Computed values

R-3m YOF(0001) on C2/c BiO2(111) by r2SCAN+rVV10 with HSE06 band edges → Ev(film) - Ev(substrate) 0.297 eV, Ec(film) - Ec(substrate) 4.65 eV
Co(110) [Fm-3m]/HfO2(10-1) [P2_1/c] Schottky contact by r2SCAN+rVV10 with HSE06 band edges (remark: this method failed a lab check: a barrier's change between two metals on one substrate) → barrier height ΦBn 1.85 eV, barrier height ΦBp 3.82 eV
C2/m TaSb2(001) on Ia-3 In2O3(110) by r2SCAN+rVV10 (remark: this method failed a lab check: work of separation) → work of interfacial separation 2.70 J m-2
LuMg(111) [Pm-3m] grown on BaAgP(0001) [P6_3/mmc] by r2SCAN+rVV10 (remark: this method failed a lab check: work of separation) → work of interfacial separation 1.67 J m-2